First-principles data

crystal	space group	case	functional	remark	result
beta-gallium(III) oxide	C2/m	Be replacing Ga paired with Cl replacing O, charge +1, spin 1/2, on the Ga site with 4 O at a mean 1.84 Å and the O site with 3 Ga at a mean 1.91 Å, about C1 symmetry, nucleus: O with 3 Ga at 1.88 to 2.03 Å, 2.31 Å from the atom with the most spin	HSE06	-	¹⁷O A_iso -67.4 MHz; anisotropic part b of the ¹⁷O hyperfine interaction (A∥ = a_iso + 2b) -53.8 MHz; nuclear quadrupole coupling constant of ¹⁷O -1.12 MHz; EFG asymmetry parameter η 0.62; atomic spin population (Voronoi partitioning) 0.322 electrons; s contribution to the site's PAW-sphere spin magnetisation 0.010 electrons
monoclinic ZrO2	P21/c	Ge on Zr's site next to Sr on Zr's site, charge -1, spin 1/2, about C1 symmetry, nucleus: O with 3 Zr at 2.06 to 2.14 Å, 2.71 Å from the atom with the most spin	DD-PBE0 on HSE06 geometries	this charge is never the stable one	¹⁷O A_iso -4.20 MHz; anisotropic part b of the ¹⁷O hyperfine interaction (A∥ = a_iso + 2b) -3.24 MHz; nuclear quadrupole coupling constant of ¹⁷O -0.56 MHz; atomic spin population (Voronoi partitioning) 0.018 electrons